DFT results

PdV2O6 [C2/c, monoclinic]; r2SCAN; elastic constant C46 -11.0 GPa
Na2CdSnS4 [I-4, tetragonal]; r²SCAN+rVV10; elastic constant C16 -1.1 GPa
BaSr2PtO6 [P2_1/c, monoclinic]; r2SCAN; elastic constant C44 32.0 GPa; elastic constant C55 36.8 GPa; elastic constant C66 33.4 GPa; elastic constant C15 -0.1 GPa; elastic constant C25 -13.2 GPa; elastic constant C35 8.9 GPa
Gd3Sb5O12 [I-43m, cubic]; r2SCAN; elastic constant C11 138 GPa; elastic constant C12 33.3 GPa; elastic constant C44 40.4 GPa
C14H11N3S2 [P-1, triclinic]; r²SCAN+rVV10; elastic constant C45 0.1 GPa; elastic constant C46 0.7 GPa; elastic constant C56 -0.7 GPa
ZrPtGa2 [Cmcm, orthorhombic]; r2SCAN; elastic constant C44 55.1 GPa; elastic constant C55 101 GPa; elastic constant C66 59.3 GPa
ZnMnF6 [R-3, rhombohedral]; r²SCAN+U; elastic constant C11 69.2 GPa; elastic constant C12 -5.6 GPa; elastic constant C13 33.3 GPa; elastic constant C33 108 GPa; elastic constant C44 50.8 GPa; elastic constant C14 -21.1 GPa
Ca3Rh2Ga4 [C2/m, monoclinic]; r2SCAN; elastic constant C46 -0.3 GPa
Ca3Cr3N5 [P-1, triclinic]; r2SCAN; elastic constant C44 59.9 GPa; elastic constant C55 56.1 GPa; elastic constant C66 54.7 GPa; elastic constant C14 -12.3 GPa; elastic constant C15 -1.3 GPa; elastic constant C16 -8.1 GPa
Sc4Rh2CuZn [R-3m, rhombohedral]; r2SCAN; elastic constant C11 174 GPa; elastic constant C12 89.4 GPa; elastic constant C13 84.9 GPa; elastic constant C33 178 GPa; elastic constant C44 38.0 GPa; elastic constant C14 -6.3 GPa
Ba3Au2Zn4 [C2/m, monoclinic]; r2SCAN; elastic constant C46 -1.2 GPa
CdI2-type ZrSe2; r²SCAN+rVV10; elastic constant C11 118 GPa; elastic constant C12 24.3 GPa; elastic constant C13 9.0 GPa; elastic constant C33 38.1 GPa; elastic constant C44 11.4 GPa; elastic constant C14 -3.4 GPa
Y2MnCuC [P4/mmm, tetragonal]; r2SCAN; elastic constant C11 208 GPa; elastic constant C12 31.0 GPa; elastic constant C13 31.1 GPa; elastic constant C33 229 GPa; elastic constant C44 45.3 GPa; elastic constant C66 45.5 GPa
Mg3Pt2Ga4 [C2/m, monoclinic]; r2SCAN; elastic constant C44 31.2 GPa; elastic constant C55 73.4 GPa; elastic constant C66 41.1 GPa; elastic constant C15 -18.1 GPa; elastic constant C25 -22.8 GPa; elastic constant C35 -1.0 GPa
Zr2AlSi [P2_1/m, monoclinic]; r2SCAN; elastic constant C46 27.5 GPa
ordered Mg2In2.5Ga0.5 [P4/mmm, tetragonal]; r2SCAN; elastic constant C11 76.0 GPa; elastic constant C12 33.8 GPa; elastic constant C13 32.5 GPa; elastic constant C33 84.2 GPa; elastic constant C44 14.3 GPa; elastic constant C66 20.1 GPa
Sc3Hf2ZrN6 [C2/m]; r2SCAN; elastic constant C44 185 GPa; elastic constant C55 184 GPa; elastic constant C66 183 GPa; elastic constant C15 -10.2 GPa; elastic constant C25 9.9 GPa; elastic constant C35 0.2 GPa
La2FeSi3 [Fmmm, orthorhombic]; r2SCAN; elastic constant C11 199 GPa; elastic constant C12 43.6 GPa; elastic constant C13 45.0 GPa; elastic constant C22 144 GPa; elastic constant C23 43.5 GPa; elastic constant C33 200 GPa
Ho2Co3Si5 [C2/c, monoclinic]; r2SCAN; elastic constant C44 102 GPa; elastic constant C55 83.9 GPa; elastic constant C66 116 GPa; elastic constant C15 12.5 GPa; elastic constant C25 1.4 GPa; elastic constant C35 6.2 GPa
Sr2Zn5Ga [Cmcm, orthorhombic]; r2SCAN; elastic constant C44 20.2 GPa; elastic constant C55 29.7 GPa; elastic constant C66 22.5 GPa
Ba2InSbO6 [Fm-3m]; r2SCAN; elastic constant C11 266 GPa; elastic constant C12 91.3 GPa; elastic constant C44 92.0 GPa
PrCoSi [P4/nmm, tetragonal]; r2SCAN; elastic constant C11 163 GPa; elastic constant C12 25.3 GPa; elastic constant C13 46.9 GPa; elastic constant C33 54.2 GPa; elastic constant C44 32.1 GPa; elastic constant C66 84.2 GPa
PrMgSn [Pnma, orthorhombic]; r2SCAN; elastic constant C44 41.6 GPa; elastic constant C55 36.5 GPa; elastic constant C66 51.7 GPa
Y6Co2Ga [Immm]; r2SCAN; elastic constant C11 96.0 GPa; elastic constant C12 31.9 GPa; elastic constant C13 39.4 GPa; elastic constant C22 84.3 GPa; elastic constant C23 31.8 GPa; elastic constant C33 94.5 GPa
SrLa3Al2 [Pmc2_1, orthorhombic]; r2SCAN; elastic constant C44 20.8 GPa; elastic constant C55 22.1 GPa; elastic constant C66 18.6 GPa
Ca2HfSe4 [Pbam, orthorhombic]; r²SCAN+rVV10; elastic constant C44 35.2 GPa; elastic constant C55 32.1 GPa; elastic constant C66 30.4 GPa
Ba5Si2Te [I4/mcm, tetragonal]; r2SCAN; elastic constant C11 49.5 GPa; elastic constant C12 14.2 GPa; elastic constant C13 18.8 GPa; elastic constant C33 27.5 GPa; elastic constant C44 16.4 GPa; elastic constant C66 13.2 GPa
Pd8Cu2Bi [C2/m, monoclinic]; r2SCAN; elastic constant C11 234 GPa; elastic constant C12 144 GPa; elastic constant C13 115 GPa; elastic constant C22 202 GPa; elastic constant C23 141 GPa; elastic constant C33 236 GPa
HfNb3Fe8 [P3m1, trigonal]; r2SCAN; elastic constant C11 309 GPa; elastic constant C12 106 GPa; elastic constant C13 89.7 GPa; elastic constant C33 312 GPa; elastic constant C44 76.7 GPa; elastic constant C14 1.0 GPa
Ba3V2Se8 [R-3m]; r²SCAN+rVV10; elastic constant C11 55.8 GPa; elastic constant C12 29.8 GPa; elastic constant C13 24.2 GPa; elastic constant C33 88.0 GPa; elastic constant C44 13.4 GPa; elastic constant C14 2.2 GPa
CaLa2AlN [P4/mmm, tetragonal]; r²SCAN+rVV10; elastic constant C11 137 GPa; elastic constant C12 37.9 GPa; elastic constant C13 35.6 GPa; elastic constant C33 111 GPa; elastic constant C44 46.8 GPa; elastic constant C66 42.7 GPa
Sr2RhZn3 [Pmm2, orthorhombic]; r2SCAN; elastic constant C11 58.3 GPa; elastic constant C12 30.5 GPa; elastic constant C13 26.4 GPa; elastic constant C22 86.5 GPa; elastic constant C23 46.4 GPa; elastic constant C33 88.3 GPa